First-principles data

At the ωB97M-V/SMD//B3LYP-D4 level, the third transition state in the aqueous cleavage of the Si-O bond of SiF3-OZr(OH)3 (a cluster model of a silicate of Zr) by OH⁻ (3 further explicit waters, etchant at 1 mol/L, associative path; at this point: Si-O forms and H transfer) shows a Wiberg bond order (WBO) of the silicon–oxygen bond to the leaving group of 0.56, an IAO charge on the central Si atom of 2.00 e, an IAO atomic charge on the departing O atom of -0.85 e and a Wiberg bond order of the Si–O bond being formed of 0.04. At the r2SCAN+rVV10//rev-vdW-DF2 level, the reaction Sc(MeCp)3* → Sc(MeCp)2* + (MeCp)* on Al/Sc-terminated Al3Sc(111) precovered with 2.5 CH3CH(CH2)CH3 per nm² (surface cell area 2.03 nm²) (remark: the same calculation in rev-vdW-DF2 missed its lab check on clean surfaces' barriers; the barrier may be too high, as the path starts above the reactants' lowest state; only an estimate, as no saddle converged; the clean surface's value is doubtful) shows an ETS(covered) − ETS(clean), both relative to the gas phase of 0.59 eV.